Simulation summary

an α-In2Se3-type monolayer of Ga2S2Se (S-Ga-S-Ga-Se from the bottom), the polar form is the one with its fourfold metal below, in a form with the polarity reversed, on its own relaxed lattice by DFT (PBEsol) (remark: not checked against measurements) → relative energy with respect to the polar structure 30.16 meV per 5-atom cell
α-In<sub>2</sub>Se<sub>3</sub>-type monolayer of GaInS<sub>3</sub> (S-Ga-S-In-S from the bottom), top-tetrahedral reversed form strained to the lattice of the bottom-tetrahedral polar form by r2SCAN+rVV10 (remark: not checked against measurements) → relative energy with respect to the polar structure 557.60 meV per 5-atom cell, electrostatic potential offset of the upper vacuum from the lower vacuum 1.371 V
monolayer of In<sub>2</sub>SeTe<sub>2</sub> adopting the α-In<sub>2</sub>Se<sub>3</sub> structure, layer sequence Te–In–Se–In–Te from top to bottom, in a form that is polar, but stacked as AbBaC, on the polar form's lattice by r2SCAN meta-GGA (remark: not checked against measurements) → relative energy with respect to the polar structure 12.78 meV per 5-atom cell
α-In<sub>2</sub>Se<sub>3</sub>-type monolayer of AlInS<sub>2</sub>Se with S-Al-Se-In-S stacking from the bottom, relative to the fourfold-metal-below polar form, a polar AbBaC stacking on its own relaxed lattice by r2SCAN+rVV10 (remark: not checked against measurements) → relative energy with respect to the polar structure -12.48 meV per 5-atom cell
monolayer of Ga<sub>2</sub>Se<sub>2</sub>Te adopting the α-In<sub>2</sub>Se<sub>3</sub> structure, layer sequence Se–Ga–Te–Ga–Se from top to bottom, in a form with one fourfold metal, as in the polar form, but sheared, on its own relaxed lattice by r2SCAN meta-GGA (remark: not checked against measurements; rough, as the gap is nearly or fully closed; the gap closes away from the polar form, so it's sensitive to the k-mesh; the polar form is unstable) → relative energy with respect to the polar structure -10.09 meV per 5-atom cell
1L In<sub>2</sub>S<sub>2</sub>Se (α-In<sub>2</sub>Se<sub>3</sub> prototype, bottom→top S-In-S-In-Se), top-tetrahedral reversed form strained to the lattice of the bottom-tetrahedral polar form by HSE06 on r2SCAN+rVV10 geometries (remark: not checked against measurements) → relative energy with respect to the polar structure 0.50 meV per 5-atom cell, electrostatic potential offset of the upper vacuum from the lower vacuum 1.783 V
an α-In2Se3-type monolayer of In2S3, at -4% biaxial strain, in a form with sixfold metals and the middle anion off-centre, on the polar form's lattice by r2SCAN+rVV10 (remark: not checked against measurements) → relative energy with respect to the polar structure -144.47 meV per 5-atom cell